Computed values

r²SCAN predicts that Ru (Fm-3m) (in biaxial tension in (100), equal strains in the plane, free along its normal) has a biaxial modulus in the linear elastic regime of 507 GPa. r²SCAN predicts that AlAs (F-43m) (in biaxial tension in (100), equal strains in the plane, free along its normal) has a biaxial modulus in the linear elastic regime of 120 GPa.